Computed values

- polar orthorhombic (Pca21) ZrO₂ with Al on 6.25% of the cation sites and Ta on 6.25% of the cation sites, clamped to the polar phase's (001) plane at 0% biaxial strain, in its own lowest orientation, one quasi-random Zr28Al2Ta2O64 cell: r2SCAN+rVV10 effective number of nearest neighbors of Al 5.7, average bond length lav of Al 1.960 Å, effective number of nearest neighbors of Zr 6.6, average bond length lav of Zr 2.137 Å, effective number of nearest neighbors of Ta 6.5, average bond length lav of Ta 2.036 Å